First-principles data

At the HSE06 level, In4TeS3 in C2/m (Cm order with 50% unlike pairs) (remark: doubtful: it includes the strain energy of another functional's geometry) shows an energy relative to the Pm ordering of -8.303 meV per atom.

According to r²SCAN+rVV10, Sc3RhGaAl2SnGe in Imm2 (remark: doubtful: it includes the strain energy of another functional's geometry) has an energy relative to the Pm ordering of 6.023 meV per atom.